## monoclinic RhTeS₂ (C2/m, no. 12)
DFT-HSE06 results
speed of sound (shear waves, polycrystal): 1.591 km/s
θ_D^el: 195.5 K

## tetragonal NiTiSi (P4/nmm, no. 129)
MACE-MPA-0 (machine-learned potential) results
enthalpy of formation: -0.80 eV/atom

## tetragonal PdMoNb₂ (P4/mmm, no. 123)
DFT-PBEsol results
K_0: 213 GPa

## trigonal Al₂Hf₄CF (P3̄m1, no. 164)
DFT-PBEsol results
volume per atom: 16.3 Å³ per atom